Within r²SCAN, PbCdSeTe (R3m) (at 1.5 GPa) is found to have a volume change of -2.611 %. Within GGA-PBEsol, monoclinic Cu2InAlO4 (#10) is found to have a heat of formation of -1.6 eV/atom. Within GGA-PBEsol, monoclinic HfZrTa2O8 (#6) is found to have a cell volume per atom of 11 Å³/atom. full-Heusler Co2FeIn was studied in revPBE, where its heat of formation equals 0.1 eV/atom. Within GLLB-SC, a sheet of AlCl3 is found to have a calculated direct gap Eg,dir of 9.214 eV. Within revTPSS, tetragonal barium iron niobate (#123) (-3% biaxial strain in the (001) plane) (remark: not the ground state) is found to have a magnetization M of 0.4 μB per atom. A 2D form of ordered WS0.5Se1.5 (+2% uniaxial strain in its plane, at right angles to a shortest lattice vector) was studied in PET-OMat-S (machine-learned potential), where its energy difference ΔE with respect to the unstrained lattice equals 4.184 meV/atom and its σ2D (uniaxial, tensile positive) equals 2.136 N/m. Within HSE06@PBE, tetragonal lead zirconate (#99) is found to have a calculated E_gap of 3.2 eV. W2GeSi3 (Amm2) (+1% uniaxial strain along [100]) was studied in GGA-PBE, where its calculated E_gap equals 0.0 eV. Within GGA-PBE, tetragonal barium titanate (#99) (-0.5% uniaxial strain along [100]) (remark: doubtful) is found to have a direction-averaged hole mass mh (harmonic mean) of 1.283 m₀. tetragonal Mn6AgAlC2 (#123) was studied in GGA-PBEsol, where its density of states within about 0.2 eV of the Fermi energy equals 0.665 states/eV per atom, its spin polarisation in the vicinity of the Fermi level equals -13.37 %, its Voigt–Reuss–Hill shear modulus equals 110.9 GPa, its Young's modulus (Voigt–Reuss–Hill average) equals 280.5 GPa, its elastic stiffness constant C11 equals 423.9 GPa and its elastic stiffness constant C12 equals 106.4 GPa. orthorhombic Rb2MnSe2 (#72) (+2.4% biaxial strain in the (100) plane) was studied in GGA-PBEsol, where its calculated E_gap equals 1.0 eV.